Within r2SCAN ΔSCF, a silicon-on-aluminum substitution in 2H-AlN (charge +1, atom: Al with 4 N at 1.87 to 1.95 Å, 3.1 Å from the defect) (remark: such values missed their lab check, which had only other elements) is found to have an E$_B$(Al 2p) − E$_B$(Al 2p, perfect crystal) of 0.63 eV, an Al 2p initial-state CLS vs. defect-free bulk of 0.64 eV and a ΔE$_B$(Al 2p) due to final-state effects (vs. the pristine host) of -0.01 eV.
Within r2SCAN, a Ga atom (bonded to 4 O; 2.64 Å from the defect) at interstitial H (charge -1; as a hydroxyl; nearest metals Ga at 2.3 Å, Zn at 2.5 Å, Zn at 2.5 Å, Zn at 2.5 Å and Ga at 2.6 Å) in amorphous 4:2:3 indium-gallium-zinc oxide (remark: not checked against measurements; a learned potential made the glass; it may ionize in a larger cell; metals trap two of the electrons, and in HSE06 such forms are almost never as stable as charge +1; without the cell's charged background, about 0.2 eV higher per unit of positive charge; with the core hole its sign may differ) is found to have a Ga 1s binding energy shift in the initial-state approximation, relative to the Ga mean in the pristine film of 0.04 eV and an initial-state gallium 1s core-electron binding energy minus that of the same atom without the defect of -0.01 eV.
the gas-phase reaction Nb((CH3)3CN)(N(CH3)2)3 → NbH((CH3)3CN)(N(CH3)2)2 + CH3NCH2 was studied in r2SCAN-D4//PBE0-D3(BJ) (remark: not checked against measurements), where its reaction enthalpy Δ$_r$H at T = 298 K equals 184.2 kJ mol⁻¹.
amorphous indium gallium oxide (In:Ga = 1:1 in atomic ratio) with interstitial oxygen (at a site where it rests at charge 0 as a peroxide ion, with O bonded to Ga at 1.91 Å, In at 2.34 Å, and O bonded to In at 2.13 Å, In at 2.28 Å, Fermi level at the conduction band minimum, against ½O2) was studied in HISS (remark: a learned potential made the glass; not checked against measurements, and a related check on crystals missed; one site in one model; includes a lasting rearrangement of the glass), where its E^f (q = 0) equals 1.05 eV and its E^f (q = -2) equals -2.30 eV.
Within rev-vdW-DF2, CH$_3$O(ads) on NiAl(110) with Al/Ni termination is found to have a shortest O-Al distance (adsorbate O, surface Al) of 1.95 Å, a shortest O-Ni distance (adsorbate O, surface Ni) of 2.18 Å, an adsorbate C–H bond length of 1.10 Å and an adsorbate C–O bond length of 1.45 Å.
The etch step HCl(g) → Cl (on 1 Si) + H (on 1 Co and 1 Si) (HCl breaking its H-Cl bond) on clean Si–Co–Si-terminated CoSi$_2$(111) (1.10 nm² cell) was studied in r2SCAN+rVV10, where its interatomic Cl-H distance in the activated complex (bond cleaved by the reaction) equals 1.43 Å and its lower-bound estimate of the imaginary harmonic frequency at the transition state equals 405 cm⁻¹.
Within transition-state theory on optB88-vdW//r2SCAN+rVV10, MoO2Cl2 adsorbed on a full inhibitor layer of butyltrihydroxysilane (bound by Si(nBu)(OH)3 + H* → SiC4H11O2* + H2O; 2.8 per nm²), less one molecule per cell, on amorphous SiO$_2$ with 4.1 OH/nm² (1.45 nm² cell) (remark: not checked against measurements; one patch of a glass that a learned potential made; the slab has a lower form; with estimated vibrations) is found to have an Arrhenius activation energy E$_a$,des for desorption of the intact molecule, T = 400 °C of 1.06 eV, a log10 of the rate constant for non-dissociative desorption in s⁻¹ at 250 °C of 8.2, a log10 of the rate constant for non-dissociative desorption in s⁻¹ at 400 °C of 10.5 and a log10 of the rate constant for non-dissociative desorption in s⁻¹ at 550 °C of 12.0.
the gas-phase reaction Zr(SiH3)4 → Zr(SiH3)3 + SiH3 was studied in ωB97M(2)//PBE0-D3(BJ) (remark: not checked against measurements), where its BDE at 298 K equals 224.5 kJ mol⁻¹.
The etch step CH3F(g) → CH3 (on 1 O) + F (on 1 Al) (CH3F breaking its C-F bond) on clean (0001)-oriented α-Al$_2$O$_3$ slab (1.37 nm² cell) was studied in rev-vdW-DF2//r2SCAN+rVV10 (remark: not checked against measurements), where its energy of adsorption before the reaction step (negative if bound) equals -0.90 eV and its reaction energy relative to the separated reactants equals -1.76 eV.
ε1-Cu$_3$Ge in Pmmn, no. 59 ((101) top surface, current along [010], single crystal with fully diffuse surfaces, with the a axis shorter than b) was studied in r2SCAN + a Boltzmann size-effect model (remark: not checked against measurements; its bulk resistivity comes from a calculation that missed its lab check), where its thin-film resistivity at 295 K and 5 nm thickness equals 16.1 μΩ·cm, its thin-film resistivity at 295 K and 10 nm thickness equals 12.0 μΩ·cm and its thin-film resistivity at 295 K and 20 nm thickness equals 9.72 μΩ·cm.
the gas-phase dissociation GaMeBr2 → GaBr2 + CH3 was studied in B2GP-PLYP-D3(BJ)//ωB97X-D3(BJ) (remark: not checked against measurements), where its ΔE$_{diss}$(0 K) equals 3.06 eV.
Within ωB97M-V/C-PCM//B3LYP-D4, the aqueous cleavage of the B-N bond of B(OH)2-NHB(NH2)2 (a cluster model of boron nitride) by HF with H3O⁺ (3 further explicit waters, etchant at 1 mol/L, its parts already together, associative path) (remark: this method missed its lab check; the change with temperature is unreliable) is found to have a base-10 logarithm of the per-bond Eyring rate in s⁻¹ at 80 °C and a pre-associated etchant concentration of 1 mol L⁻¹ of 5.5.